{"compound": "AgO4I", "space_group": "I-42m, No. 121", "system": "+1% equibiaxial strain in (001)", "method": "vdW-DF-C09", "remark": "without LO-TO splitting", "highest zone-center phonon [cm-1]": 659}
{"compound": "A15 trimolybdenum silicide", "system": "-3% equibiaxial strain in (110)", "method": "PBEsol", "remark": "doubtful", "density of states within about 0.2 eV of the Fermi level [states/eV per atom]": 0.397}
{"compound": "InAlPAs", "space_group": "Pmm2", "system": "+3% shear strain between [100] and [001]", "method": "PBEsol+D3(BJ)", "hole mass (harmonic mean over directions) [m_e]": 0.199, "energy relative to the unstrained cell [meV/atom]": 3.059, "shear stress [GPa]": 1.398}
{"compound": "Na3Cr3GeO8", "space_group": "P2/m, No. 10", "system": "uniaxially strained by -1% along [010]", "method": "PBEsol", "lattice constant a [Å]": 5.025, "lattice constant b [Å]": 5.834, "lattice constant c [Å]": 5.704, "density [g/cm³]": 4.439, "mean distance to the nearest neighbour [Å]": 2.025, "shortest distance from Cr to its first shell of neighbours [Å]": 1.981}